Computed values

According to DFT-PBE, the (100) surface of GaAl4P5 (space group I-4m2) (3.9 Å film) has an ionization energy of 6.0 eV.

At the DFT-PBEsol level, rutile WO2 (space group P42/mnm) shows a D(E) averaged from about 0.2 eV below to about 0.2 eV above E<sub>F</sub> of 0.282 states/eV per atom.

According to vdW-DF-C09, an As<sub>S</sub> center in Cd1 Mg1 S1 Se1 (space group No. 160) (1/7 substitution) has a computed largest E<sub>g</sub> near the Fermi energy of 1.178 eV and a computed E<sub>LUMO</sub> − E<sub>HOMO</sub> of 0.120 eV.

At the HSE06@PBE level, H3 O3 Y1 (space group No. 176) shows a computed VBM–CBM gap of 5.9 eV.

At the DFT-PBEsol level, wurtzite SnC (space group P63mc) shows a cell length a of 3.549 Å, a cell length c of 5.810 Å, a D<sub>calc</sub> of 6.851 g cm⁻³, an average distance from each atom to its closest neighbor of 2.173 Å and a minimum pair distance r<sub>min</sub> (H atoms omitted) of 2.173 Å.

At the DFT-PBEsol level, Cd2 Hg1 S6 Zn3 (space group No. 6) shows a D<sub>calc</sub> of 5.127 g cm⁻³, an average distance from each atom to its closest neighbor of 2.383 Å, a cell length a of 6.903 Å, a b-axis length of 3.937 Å, a cell length c of 9.700 Å and a conventional unit-cell parameter β of 91.04 deg.

At the DFT-r2SCAN level, Cu2 La1 Sn2 (space group No. 129) (remark: doubtful) shows a D(E) averaged from about 0.2 eV below to about 0.2 eV above E<sub>F</sub> of 0.328 states/eV per atom.

At the DFT-r2SCAN level, Hg4TiGeSe8 (space group C2) shows an average nearest-neighbor distance around Ge (CN = 4) of 2.385 Å and an average nearest-neighbor distance around Ti (CN = 4) of 2.406 Å.